Calculated properties

Formula & Symmetry & Theory & Lowest optical phonon at the zone centre (negative if imaginary) [cm⁻¹] \\
\hline
TiMoSe4 & P-6m2 & rVV10 & 21.37 \\